Compound, Space group, Case, Method, Result, experiment
Y3TiO6, #189, -, HSE06, calculated band gap 0.00 eV, -
RuGa3, #136, -, LDA, hole effective mass (harmonic mean over directions) 0.268 m_0, -
CoNi4Si10, #139, (001) in-plane biaxial strain of +2%, PBE, calculated band gap 0.00 eV, -
Cd2Hg2SeTe3, #160, (0001) in-plane biaxial strain of -0.75%, r²SCAN, (0001) out-of-plane strain 0.629 %, -
Fe2CoPt, Pmm2, -, PBE, lattice parameter a 2.799 Å; b 5.709 Å; c-axis length 9.574 Å; ρ 11.91 g cm⁻³; ⟨d_NN⟩ 2.477 Å; shortest bond length from Co to its first coordination sphere 2.411 Å, -
potassium metaniobate, #99, -, GW (G0W0@PBE), calculated band gap 2.79 eV, -
B27 titanium monosilicide, -, +0.8% uniaxial deformation along [010], PET-OMat-S (machine-learned potential), strain-induced change in total energy 0.545 meV/atom; uniaxial stress σ (positive in tension) 1.525 GPa, -
ZrW3Si8, #8, -, PBEsol, ρ 8.352 g cm⁻³; ⟨d_NN⟩ 2.513 Å; lattice parameter a 6.680 Å; b 7.555 Å; c-axis length 7.029 Å; conventional unit-cell parameter β 103.5 degrees, -
tin(II) oxide, #36, -, PBE+D3, calculated band gap 1.17 eV, "SnO (P4/nmm): band gap 0.7 eV (indirect, approximate)"
PtCu, #221, 12 GPa, PW91, DOS within ~0.2 eV of E_F 1.009 states/eV per atom; mean carrier speed at the Fermi energy 3.186 10⁵ m/s, -
WSSe, P-3m1, P-3m1 order with 10% unlike pairs, rev-vdW-DF2, ΔE vs. P3m1 order -0.207 meV/atom, -
PtPdSi2, #11, (010) in-plane biaxial strain of -2%, PBEsol, maximum first-shell Pd–neighbour separation r_max 2.854 Å; (010) out-of-plane strain 2.477 %, -